Simulation summary

| formula | space group | case | theory | result |
|---|---|---|---|---|
| ordered Sc2Al0.5Ga0.5N | #187 | same cell size and shape as Sc4InGaN2 | HSE06 | calculated E_g 0.00 eV |
| Ir4Ni | R-3m | -1% biaxial strain in the (0001) plane | PBEsol | min. optical phonon freq. at Γ (imag. as negative) 69.47 cm^-1 |